First-principles data

| Compound | Case | Functional | Remark | Result |
|---|---|---|---|---|
| gas-phase electron-impact dissociative ionization AlH2(NCO) + e⁻ → H⁺ + AlH(NCO) + 2e⁻ | - | PBE0-D3(BJ)//ωB97X-D3(BJ) | not checked against measurements | thermochemical threshold energy at 0 K 17.02 eV |
| CH3CH2CH3* → CH3CH2CH2* + H* on the Si-terminated TaSi2(10-12) surface | - | RPBE//rev-vdW-DF2 | - | energy of the transition state relative to the gas-phase reactant 1.69 eV |
| interstitial hydrogen in amorphous indium gallium zinc oxide (In:Ga:Zn = 1:4:1) | mean over samples | r²SCAN | a learned potential made the glass; the activation energy is too high, to judge by measurements | long-range migration barrier from the deepest site (charge +1) 1.42 eV |
| reaction Ru(acac)2* → Ru(CH3C(O)CC(CH3)O)(acac)* + H* on Al-terminated RuAl(100) | acac: acetylacetonate | RPBE//rev-vdW-DF2 | the barrier may be too low, as DFT didn't follow the whole path | activation barrier from the adsorbed reactant 1.91 eV |
| pristine (100) surface of TiN | reaction RuO4 → RuO3* + O* at a full inhibitor layer of benzotriazole (bound by benzotriazole → C6H4N3* + ½ H2; 5.0 per nm²), lateral cell area 1.78 nm², under 10 Pa of gas | transition-state theory on optB88-vdW//r²SCAN+rVV10 | not checked against measurements; from a constrained structure, not a true saddle; the adsorbed precursor is ionized, so this holds only at about one per cell; the final products' energy is unknown; the top may be a constrained point on the way into the layer; with estimated vibrations | log10 of the net rate per site in s⁻¹, ignoring competing reactions (150 °C) -29.2; log10 of the net rate per site in s⁻¹, ignoring competing reactions (250 °C) -23.5; log10 of the net rate per site in s⁻¹, ignoring competing reactions (350 °C) -19.6 |
| O vacancy with added F near the amorphous SiO2/amorphous InGaZnO4 interface (model 2) | 0.5 Å from interface 2 on the amorphous SiO2 side | r²SCAN | one site in one model; includes a wider rearrangement of the stack; not checked against measurements | binding energy (positive if bound) relative to interstitial F 5.4 Å into the amorphous SiO2 (Fermi level at the VBM of amorphous InGaZnO4) 3.03 eV; binding energy (positive if bound) relative to interstitial F 5.4 Å into the amorphous SiO2 (Fermi level at mid-gap of amorphous InGaZnO4) 3.79 eV; binding energy (positive if bound) relative to interstitial F 5.4 Å into the amorphous SiO2 (Fermi level at the CBM of amorphous InGaZnO4) 4.23 eV |
| wurtzite GaN alloyed with Mg and Zr at 25% and 25% of the cation sites, respectively | zero stress, single Ga24Mg12Zr12N48 SQS, monodomain state | r²SCAN+rVV10 | not checked against measurements | elastic constant C11 252 GPa; elastic constant C12 130 GPa; elastic constant C13 116 GPa; elastic constant C33 173 GPa; elastic constant C44 75 GPa |
| gaseous AsMe2(NCO) | name: (isocyanato)dimethylarsine | binary-encounter-Bethe (BEB) theory on Hartree-Fock orbitals with an ωB97M-V threshold | not checked against measurements | peak total electron-impact ionization cross section 13.2 Å²; electron energy at the peak of the ionization cross section 78 eV |
| gas-phase dissociative ionization e⁻ + SiMe3(SMe) → SiMe3⁺ + SMe + 2 e⁻ | - | ωB97M-V//ωB97X-D3(BJ) | not checked against measurements | thermochemical threshold energy at 0 K 9.97 eV |
| CH2C(C)CH2(a) → CH2C(C)CH(a) + H(a) on the Ru(10-15) facet | - | harmonic transition-state theory on RPBE//rev-vdW-DF2 | - | log10 of the forward rate constant in s⁻¹ (200 °C) 1.2; log10 of the forward rate constant in s⁻¹ (300 °C) 3.3; log10 of the forward rate constant in s⁻¹ (400 °C) 4.8; log10 of the backward rate constant in s⁻¹ (300 °C, per site at unit coverages) 7.4 |
| β-Si3N4 | substitutional oxygen impurity at the nitrogen site complexed with a substitutional magnesium impurity at the silicon site (O_N–Mg_Si), q = 0, S = 1/2, 3-fold coordinated N site with a mean Si–N distance of 1.74 Å, approximate C1 symmetry | DD-PBE0 on HSE06 geometries | - | net spin on all the Mg atoms 0.00 electrons; net spin on all the N atoms 0.99 electrons; net spin on all the O atoms 0.00 electrons; net spin on all the Si atoms 0.01 electrons |
| short-circuited Pt(001)/BaTiO3(001)/Pt(001) capacitor with a tetragonal P4mm film | ferroelectric thickness 17 cation layers, TiO2 terminal planes, -1% strain along both in-plane axes, fcc platinum contacts strained to match the film, ideally abrupt interfaces, one domain | RPBE on r²SCAN+rVV10 geometries | not checked against measurements; sensitive to the k-mesh; carriers spilled into the film in r2SCAN+rVV10, so barriers and fields reflect a pinned band edge, not the interface | out-of-plane electric field in the film (negative if it opposes the polarization) -2.1 MV/cm |
| 3C-Ag | - | PBEsol + Boltzmann transport with electron-phonon scattering | the same calculation in r2SCAN missed its lab check on Hall coefficients for a constant mean free path | ordinary weak-field Hall coefficient at 295 K (negative if electron-like) -0.749 ×10⁻¹⁰ m³/C; phonon-limited Hall mobility at 295 K 47 cm²/(V s) |
| Si(100)-(2×1), with one H on each dimer atom versus methylated amorphous SiO2 (a model of SiOCH), with 2.8 Si-CH3 and 1.4 OH per nm² | initial uptake of tricarbonyl(2,3-dimethylbutadiene)ruthenium with no inhibitor, precursor pressure of 10 Pa | transition-state theory on rev-vdW-DF2//r²SCAN+rVV10 (no better than guessing on published processes) | this method missed its lab check on sticking probabilities; first steps on ideal surfaces, not a film's selectivity; one patch of a glass that a learned potential made; the slab may have a lower form; this approach missed its lab check on selectivity; uptake on SiOCH may be too low | log10 of the uptake rate on H-terminated Si over that on SiOCH (150 °C) -3.1 |
| amorphous Ta2O5 with 4.7 OH per 100 Å² of surface | reaction O-H* + Ru(dmpd)2 → O-Ru(dmpd)* + Hdmpd (Ru(dmpd)2 = bis(2,4-dimethylpentadienyl)ruthenium), lateral cell area 1.27 nm², under 10 Pa of gas | transition-state theory on HSE06-D3(BJ)//r²SCAN+rVV10 | r2SCAN+rVV10 missed its lab check on sticking probabilities; a higher saddle may lie on the way; an upper limit; one patch of a glass that a learned potential made; the slab has a lower form | log10 of the net rate per site in s⁻¹, ignoring competing reactions (150 °C) 2.6; log10 of the net rate per site in s⁻¹, ignoring competing reactions (250 °C) 4.1; log10 of the net rate per site in s⁻¹, ignoring competing reactions (350 °C) 4.1; log10 of the net rate per site in s⁻¹, ignoring competing reactions (450 °C) 4.0 |
| a shorted capacitor of polar (Pca21) HfO2 (111) between Pt(111) electrodes | 6 cation planes thick, fcc Pt strained to fit the film, abrupt single-domain model, polarization counted from cubic fluorite, at the interface that the polarization points away from | r²SCAN+rVV10 | not checked against measurements; an electrode reconstructed | distance from the film's outermost cations to the electrode's first plane 3.01 Å; buckling of the electrode's first plane 0.41 Å; Bader charge of the nearer half of the electrode 0.57 e/nm²; mean Bader charge of the film's outermost O -1.21 e; greatest height of the film's O beyond its outermost cations 1.07 Å |
| gas-phase dissociative electron attachment e⁻ + GeCl3(Me-amd) → GeCl2(Me-amd)⁻ (rearranged) + Cl | Me-amd: N,N'-dimethylacetamidinato | B2GP-PLYP-D3(BJ)//ωB97X-D3(BJ) | not checked against measurements | thermochemical threshold energy at 0 K 0.78 eV |
| the reaction CH2CH* → CH2* + CH* on Si-terminated Mo3Si(110) | - | r²SCAN+rVV10//rev-vdW-DF2 | not checked against measurements | reaction energy (each species adsorbed separately) 0.43 eV |
| a-InGaZnO4 functionalized with OH at 6.9 groups/nm² | surface Zn atom (bonded to 4 O; 1.9 Å below the adsorbate-free surface's top heavy atom) beside reacted SiCl4 (split into Cl3Si (on O) and Cl (on Ga)), coverage 0.86 × 10¹⁴ cm⁻² | HSE06 ΔSCF on r²SCAN+rVV10 geometries | its lab check passed, but had no case like this; one small patch, and a learned potential made the glass; the surface is metastable, as it has a lower form; its calibration, in a metal, may not carry over; other products may be lower | core-level Zn 2p3/2 binding energy (from the vacuum level of the adsorbate-free surface, calibrated to one measured line) 1026.27 eV |
| cation-codoped polar orthorhombic Hf0.5Zr0.5O2 containing Lu (12.5% of cation sites) and Nb (12.5% of cation sites) | 0 GPa, one Hf12Zr12Lu4Nb4O64 quasirandom supercell, spatially uniform +P to −P switching, cross-plane oxygen motion through Pbcm | r²SCAN | the same calculation in r2SCAN+rVV10 missed its lab check; real films switch at far lower fields | intrinsic coercive field from the path's steepest slope (forward) 16.2 MV/cm; intrinsic coercive field from the path's steepest slope (backward) 16.4 MV/cm |
| free-standing (01-11) film of 6 cation layers cut from hexagonal (P-3m1) La2O3 | hkl for a 3.9 × 3.9 × 6.1 Å cell, 2×1 in-plane cell, +3 HCl per face per 55 Å² | r²SCAN+rVV10 | not checked against measurements; sensitive to the arrangement of H; the k-mesh can miss a band edge | electron affinity (from the bulk band edge, face with the higher vacuum level) 3.26 eV; electron affinity (from the bulk band edge, face with the lower vacuum level) 3.22 eV |
| gas-phase dissociation Ni(CO)3(py) → Ni(CO)3 + pyridine | py: pyridine | ωB97M-V//ωB97X-D3(BJ) | not checked against measurements | bond dissociation energy at 0 K 0.65 eV |
| B in place of one Mo atom 1.7 Å below the Si-terminated hexagonal MoSi2(10-11) surface | B relaxes off the site | rev-vdW-DF2 | - | height of B above the clean surface's top atoms -0.14 Å; displacement of B from the lattice site 2.05 Å; distance from B to the nearest Si 1.99 Å; Bader charge of B -1.46 e; largest displacement of a host atom 0.61 Å |
| gas-phase reaction Al(CH3)3 + Si(NH2)(OSiH3)3 → Al(CH3)2(NH2) + Si(CH3)(OSiH3)3 | second reactant: a molecular model of an amino group on oxide; surface modeled: silicon oxynitride | ωB97X-D3(BJ) | - | Al-N distance (new bond in the first product) 1.78 Å; Al-N Mayer bond order (new bond in the first product) 1.20; Hirshfeld charge on the Al in the first product 0.58 e; Si-C distance (new bond in the second product) 1.84 Å; Si-C Mayer bond order (new bond in the second product) 1.22; Hirshfeld charge on the Si at the reaction site in the second product 0.57 e |